{"formula": "TiW2NbO8", "sg": "Cmm2", "case": "(100) surface, 10.1 Å film", "xc": "hybrid DFT (HSE06)", "remark": "doubtful: it includes the strain energy of another functional's geometry", "γ_surf [J m⁻²]": 1.15}
{"formula": "(112̄0)-oriented AlZr₄C₂Sb surface", "sg": "P6̄m2", "case": "8.3 Å film", "xc": "hybrid DFT (HSE06)", "remark": "doubtful: it includes the strain energy of another functional's geometry", "γ_surf [J m⁻²]": 1.88}
{"formula": "(112̄0)-oriented AlInAsSb surface", "sg": "P3m1", "case": "6.5 Å film", "xc": "WC", "remark": "doubtful: it includes the strain energy of another functional's geometry", "γ_surf [J m⁻²]": 0.52}
{"formula": "(1 1 0)-oriented B1 silver monobromide surface", "case": "14.0 Å film", "xc": "PET-MAD-S 1.6 (machine-learned potential)", "γ_surf [J m⁻²]": 0.35}